First-principles data

Q: What does DFT (r2SCAN) give for monoclinic SrLa7Cu4Sn4O24 [Pm, No. 6]?
A: The heat of formation is -2.54 eV/atom.

Task: estimate the r2SCAN+rVV10 result for tetragonal LiSc4O5 [I4/m, No. 87].
Answer: degree of elongation of the equilibrium particle shape 1.01, flatness of the crystal's equilibrium form 1, surface area fraction of the dominant form on the equilibrium crystal shape 43 %, weighted surface energy γ̄ (Wulff shape) 1.47 J/m2, formation energy of a 5 nm nanoparticle -3.119 eV/atom and degree of sphericity of the equilibrium crystal habit 0.91

Task: estimate the r2SCAN+rVV10 result for monoclinic BiICl2 [C2/m, No. 12].
Answer: magnetization M 0.00 μ_B/atom

Q: What does hybrid DFT (HSE06) give for trigonal FeZrSbO6 [P312, No. 149]?
A: The calculated Eg is 3.64 eV.

Q: What does DFT (r2SCAN) give for the hexagonal Hf4C3As (10-10) surface [P63/mmc, No. 194]?
A: The γ_surf is 2.05 J/m2.

Task: estimate the hybrid DFT (HSE06) result for ZnIn2SnAs4 [I-42m].
Answer: calculated Eg 0.56 eV

Q: What does DD-r2SCANH give for Sc2(CN2)3 [R-3c]?
A: The DD-r2SCANH minimum direct gap minus fundamental gap is 0.04 eV.

Task: estimate the DFT (r2SCAN) result for Ba3Zn6Si4TeO20 [C2/m].
Answer: mass per unit volume 5.03 g/cm^3, decomposition energy (negative if stable) -12 meV atom⁻¹ and cohesive energy of the solid 5.18 eV/atom
In the lab, Ba3Zn6Si4TeO20 (monoclinic) shows a density of 5.025 g/cm³ (X-ray).

Q: What does r2SCAN+rVV10 give for orthorhombic ZnAlAsS [Pmn21, No. 31]?
A: The mass per unit volume is 3.94 g/cm^3 and the cohesive energy of the solid is 3.67 eV/atom.

Q: What does DFT (r2SCAN) give for the tetragonal double perovskite barium yttrium tantalate (100) surface?
A: The γ_surf is 1.24 J/m2.

Q: What does DFT (r2SCAN) give for the rhombohedral Li4YAs2 (10-17) surface [R-3m, No. 166]?
A: The γ_surf is 0.69 J/m2.

Task: estimate the DFT-PBEsol result for orthorhombic VSn2 [Fddd, No. 70].
Answer: calculated Eg 0.00 eV

Q: What does DFT (r2SCAN) give for a neutral Cu vacancy in Cu4Te3Se [Pmn21] (Cu-rich)?
A: The ΔEf is 1.05 eV.

Task: estimate the DFT (r2SCAN) result for the orthorhombic NbW2MoB4 (211) surface [Amm2, No. 38].
Answer: γ_surf 2.72 J/m2

Q: What does r2SCAN+rVV10 give for the (13-3) surface of Li2ZrO3 [C2/c]?
A: The γ_surf is 1.10 J/m2.

Task: estimate the RPBE result for the cubic Ti3InB (100) surface [Pm-3m, No. 221].
Answer: RPBE adsorption energy of H -0.78 eV

Task: estimate the hybrid DFT (HSE06) result for rhombohedral Sr6BiFe(BO3)6 [R-3, No. 148].
Answer: calculated Eg 3.28 eV

Q: What does DFT (r2SCAN) give for the cubic Ba6ZrO8 (511) surface [Fm-3m, No. 225]?
A: The γ_surf is 0.64 J/m2.

Task: estimate the DFT (r2SCAN) result for monoclinic potassium dititanate [C2/m, No. 12].
Answer: electron polaron level depth (E_CBM − ε_pol) 1.40 eV, stabilization energy due to electron self-trapping 0.51 eV and Ti-centered electron polaron level depth 1.40 eV

Q: What does DFT (r2SCAN) give for the rhombohedral Li12Cd6In (21-31) surface [R-3, No. 148]?
A: The γ_surf is 0.68 J/m2.

Q: What does hybrid DFT (HSE06) give for hexagonal Hf2AgN [P63/mmc, No. 194]?
A: The volume is 16.2 Å³/atom.

Q: What does r2SCAN+rVV10 give for the hexagonal CaGa5 (21-31) surface [P6/mmm, No. 191]?
A: The work function is 4.02 eV.

Q: What does r2SCANh give for Mg4TiN4 [Cmcm]?
A: The calculated smallest direct gap is 3.23 eV, the mass per unit volume is 3.08 g/cm^3 and the decomposition energy (negative if stable) is 125 meV atom⁻¹.

Q: What does r2SCAN+rVV10 give for tetragonal CdIn2F4 [I4/mmm, No. 139]?
A: The shear elastic modulus is 23 GPa and the elastic modulus is 59 GPa.